Simulation summary

Task: estimate the OFR2 result for YbNi2Si2 (I4/mmm) (+1.5% (100) biaxial strain).
Answer: average volume per atom 15 Å³/atom

Q: What does DFT-PBEsol give for PtGeSTe (C2/m)?
A: The average volume per atom is 21 Å³/atom.

Task: estimate the DFT-r2SCAN result for Ir2Pd3 (C2/m).
Answer: average volume per atom 15 Å³/atom

Q: What does DFT-HSE06 give for In4GeBi2S (I-42m)?
A: The average volume per atom is 33 Å³/atom.